Computed values

crystal; space group; case; functional; result
TaW3Mo2; P4/mmm; -; PBEsol; volume 16 Å³/atom
strontium lanthanum oxide (SrLa2O4); Fd-3m; Sc on the La site, 1/8 substitution; HSE06; "calculated widest gap near the Fermi level 4.949 eV; calculated gap between filled and empty levels 4.949 eV"